Computed values

HSE06 hybrid DFT predicts that a pair made of a Be substitutional on Ga and H at an interstitial site (Be_Ga–H_i) in monoclinic Ga2O3 (charge +1, spin 1/2, on the Ga site with 4 O at a mean 1.84 Å, about C1 symmetry, nucleus: Be with 4 O at 1.58 to 1.79 Å, part of the defect, 1.73 Å from the atom with the most spin) has a ⁹Be hyperfine eigenvalue with the smallest magnitude of 0.41 MHz, a ⁹Be hyperfine tensor principal value intermediate in absolute size of 3.79 MHz and a ⁹Be hyperfine eigenvalue with the largest magnitude of 4.22 MHz.